S solute at the (11-21)[1-100] symmetrical tilt grain boundary in hcp Ru, one solute atom per 0.84 nm² / r2SCAN meta-GGA (remark: this method missed its lab check) / segregation energy at the most stable site, relative to a substitutional site in bulk Ru (negative = favorable segregation): -1.40 eV
tungsten at the coincidence-lattice interface of ruthenium (0001) with the nitrogen-terminated (111) face of TiN, one solute atom per 1.01 nm², matched at 16:13 surface cells, rotated by 13.9°, TiN strained by 0.3% and 0.3% / RPBE (remark: not checked against measurements; an idealized interface, with no sites tried inside the TiN) / segregation energy at the most stable site, relative to a substitutional site in bulk Ru (negative = favorable segregation): -0.85 eV
Ni at the coincidence interface of Ru(0001) with β-Si3N4(0001), one solute atom per 1.58 nm², matched at 25:3 surface cells, rotated by 30°, Si3N4 strained by 2.6% and 2.6% / DFT (PBEsol) (remark: not checked against measurements; an idealized interface, with no sites tried inside the Si3N4) / segregation energy at the most stable site, relative to a substitutional site in bulk Ru (negative = favorable segregation): -0.98 eV
Co at the coincidence interface of Ru(0001) with N-terminated WC-type TaN(0001), one solute atom per 1.01 nm², matched at 16:13 surface cells, rotated by 13.9°, TaN strained by 2.2% and 2.2% / r2SCAN meta-GGA (remark: not checked against measurements; an idealized interface, with no sites tried inside the TaN) / segregation energy at the most stable site, relative to a substitutional site in bulk Ru (negative = favorable segregation): -0.65 eV
Co at the coincidence interface of Ru(0001) with two sheets of graphene, one solute atom per 0.82 nm², matched at 13:16 surface cells, rotated by 13.9°, graphene strained by -1% and -1% / rev-vdW-DF2 (remark: not checked against measurements; an idealized interface, with no sites tried inside the graphene) / segregation energy at the most stable site, relative to a substitutional site in bulk Ru (negative = favorable segregation): -0.36 eV
Si at the coincidence interface of Ru(0001) with Si-terminated 3C-SiC(111), substituting on the most open Ru site, one solute atom per 0.76 nm², matched at 4:3 surface cells, rotated by 30°, SiC strained by 1.4% and 1.4% / r2SCAN meta-GGA (remark: not checked against measurements; an idealized interface, with no sites tried inside the SiC) / dopant or impurity segregation energy, bulk Ru substitutional site as zero (negative if trapped): -0.53 eV
Cu segregated to the coincidence interface between Ru(0001) and O-terminated alpha-quartz SiO2(0001), one solute atom per 0.82 nm², matched at 13:4 surface cells, rotated by 13.9°, SiO2 strained by -0.9% and -0.9% / RPBE (remark: not checked against measurements; an idealized interface, with no sites tried inside the SiO2) / segregation energy at the most stable site, relative to a substitutional site in bulk Ru (negative = favorable segregation): -0.85 eV